Simulation summary

At the HSE06 level, La3OY in Pm-3m, cubic (under 2 GPa) shows a frequency of the lowest Γ-point optical mode (negative values denote imaginary frequencies) of 93.93 1/cm. At the r²SCAN level, AlIn3P3Sb in R3m, rhombohedral shows a directionally averaged hole effective mass (harmonic mean) of 0.195 m_0.